reaction Ir(MeCp)(cod)(g) + 9/2 CH3OH(g) → Ir(s) + 7 C2H4(g) + 9/2 HCHO(g), cod: 1,5-cyclooctadiene; optB88-vdW//rev-vdW-DF2 (remark: this method missed its lab check, putting depositions too far uphill); reaction energy (electronic) 6.44 eV; thermodynamic driving force as ΔG of reaction at 200 °C, each gas at 1 bar 0.69 eV; thermodynamic driving force as ΔG of reaction at 300 °C, each gas at 1 bar -0.33 eV; thermodynamic driving force as ΔG of reaction at 400 °C, each gas at 1 bar -1.34 eV
Mo(110) with 0.9×10¹⁴ cm⁻² F adsorbed on the terrace, etch step *MoOF + *F → MoOF2(g) (the Mo is an adatom, and takes F from the terrace), cell area 1.12 nm²; rev-vdW-DF2//r2SCAN+rVV10 (remark: not checked against measurements; the open-shell product is less sure); highest overall barrier between any state and a later state, with the desorption step counted 4.86 eV